Computed values

compound & space group & case & theory & remark & result \\
\hline
Zr2InAl & P4/mmm & neutral Al-on-In antisite, 32-atom cell & HSE06 hybrid DFT & doubtful: the average over energy may be far from the value at the Fermi level itself, and can even change the other way & electronic DOS in a window of about ±0.4 eV centered on the Fermi energy 0.522 states/eV per atom \\
Cs2NbSeCl5 (1 0 0) surface & I4mm, No. 107 & film thickness 7.3 Å & GAM & - & calculated band-gap energy 1.90 eV \\
MgV2O4 & Imma, No. 74 & nitrogen dopant on an oxygen site (next to 2 Mg and 2 V), 1 in every 16 substituted & DFT (PBEsol) & - & electronic DOS in a window of about ±0.4 eV centered on the Fermi energy 0.454 states/eV per atom; electron spin polarization in an energy window around EF 75.20 %; total magnetic moment per cell 14.95 μ_B; maximum spin magnetic moment on a single atom 1.732 μ_B \\
CaPd4Ga6 & P-6m2, No. 187 & aluminum dopant on a gallium site (11-fold site), 8.33% Al doping & HSE06 hybrid DFT & - & electronic DOS in a window of about ±0.4 eV centered on the Fermi energy 0.286 states/eV per atom \\